Calculated properties

We ran r²SCAN+D3(BJ) on a sheet of GeAs2 (Pbam) (1 layer) and found that its mean nearest-neighbour distance is 2.444 Å, its out-of-plane distance between the outermost atoms is 6.003 Å, its unit-cell parameter a is 3.709 Å and its unit cell dimension b is 10.49 Å. We ran r2SCAN on the (110) surface plane of SrY3In2 intermetallic (Pmc21, orthorhombic) (14.0 Å film) and found that its D(E) averaged from about 0.2 eV below to about 0.2 eV above EF is 0.825 states/eV per atom. We ran r2SCAN on a neutral vacancy on the Ta sublattice in TiTaNbIr intermetallic (F-43m, cubic) (32-atom cell) and found that its average nearest-neighbor outward relaxation at the defect site is -0.111 Å and its maximum host-atom displacement Δr_max is 0.310 Å. Experiment gives bulk HgS (P3121) a band gap of 2.1 eV (red form). When the (100) surface of HgS (P42/mnm) (14.3 Å film) is calculated with LDA, the calculated direct band gap is 0.199 eV. When a neutral Cl vacancy (6-fold site) in Cs3CdCl5 (I4/mcm) (36-atom cell, from the pure elements) is calculated with r²SCAN+D4 (remark: doubtful: it includes the strain energy of another functional's geometry), the ΔEf is 3.6 eV. We ran HSE06 on In-site Sn (site 2 of 2) in lanthanum indium oxide (La9In3O2) (P-3m1, trigonal) (1 in 6) and found that its D(E) averaged from about 0.4 eV below to about 0.4 eV above EF is 0.690 states/eV per atom. When the (110) surface plane of thallium copper hafnium sulfide (TlCuHfS3) (Cmcm, orthorhombic) (3.5 Å film) is calculated with HSE06, the E_surf is 0.8 J/m². We ran r2SCAN on the (110) surface of Cs2KIrH6 (Fm-3m) (12.4 Å film) and found that its conduction band minimum below the vacuum level is 1.1 eV. When the (0001) surface of BaPb3 (R-3m) (5.7 Å film) is calculated with PBEsol, the D(E) averaged from about 0.2 eV below to about 0.2 eV above EF is 0.464 states/eV per atom. When FeCo2Pt (P4/mmm) is calculated with r²SCAN-L, the D(E) averaged from about 0.4 eV below to about 0.4 eV above EF is 0.873 states/eV per atom, the spin polarization P close to the Fermi level is -55.20 % and the highest spin moment of any atom is 2.851 μB. When Ge-site Al in Ag2In2GeSe6 (Cc, monoclinic) (1 in 4) is calculated with r2SCAN, the unit-cell parameter a is 12.97 Å, the unit cell dimension b is 7.497 Å, the lattice constant c is 12.85 Å, the average distance from the dopant site to its 4 nearest neighbors is 2.358 Å and the relative change in volume per atom is -0.424 %. When Ti2TaMoAl8 (Pmm2) is calculated with WC, the D(E) averaged from about 0.4 eV below to about 0.4 eV above EF is 0.531 states/eV per atom. When the (001) surface plane of YCu4 intermetallic (I4/mmm, tetragonal) (4.4 Å film) is calculated with PBEsol, the work function φ is 3.4 eV. When Bi substituting for Sb (4-fold site) in Sr2Pd4PSb3 (P-4m2) (1 in 12) is calculated with r2SCAN, the substitutional energy is 0.6 eV. We ran r2SCAN on cobalt chromium iron oxide (CoCrFeO4) (Imma, orthorhombic) (remark: not the ground state) and found that its unit-cell parameter a is 5.870 Å, its unit cell dimension b is 5.923 Å and its lattice constant c is 8.422 Å. We ran r²SCAN+SOC on Te-site I in CuSbTe (P213, cubic) (1 in 8) and found that its D(E) averaged from about 0.4 eV below to about 0.4 eV above EF is 0.526 states/eV per atom. We ran r²SCAN+D3(BJ)-ATM on a 2D form of YPSe4 (P-1, triclinic) (1 layer) and found that its cleavage energy Ecl is 0.2 J/m². When a neutral Ta vacancy in K3TiTa2O9 (P-3m1) (30-atom cell, from the pure elements) is calculated with PBEsol (remark: doubtful: the cell, or its vacuum, may be too small for this result), the ΔEf is 17.6 eV. We ran r2SCAN on Ti8C6SbAs (P2/m, monoclinic) and found that its average distance from As to its 6 nearest neighbors is 2.822 Å and its average distance from Sb to its 6 nearest neighbors is 2.851 Å. When Te-site S (next to 3 Sb) in a sheet of ScSbSe2Te (1 in 6) is calculated with HSE06, the calculated widest band gap in the vicinity of the Fermi level is 1.432 eV and the calculated energy gap between occupied and unoccupied states is 1.432 eV. When the (11-20) surface plane of molybdenum ruthenium iridium oxide (MoRuIrO6) (P3m1, trigonal) (6.9 Å film) is calculated with SevenNet-l3i5 (machine-learned potential), the E_surf is 1.4 J/m². We ran r2SCAN on a neutral Mg antisite on the Pd site (next to 8 Pd and 4 Sc) in MgScPd6 intermetallic (P4/mmm, tetragonal) (32-atom cell) and found that its average nearest-neighbor outward relaxation at the defect site is 0.009 Å and its maximum host-atom displacement Δr_max is 0.137 Å. When Y-site W (6-fold site) in yttrium vanadium oxide (Y2VO5) (C2/c, monoclinic) (1 in 8) is calculated with HISS (remark: doubtful), the calculated widest band gap in the vicinity of the Fermi level is 1.597 eV. We ran WC on the (110) surface plane of In8Sn3 intermetallic (C2/m, monoclinic) (4.3 Å film) and found that its work function φ is 4.0 eV.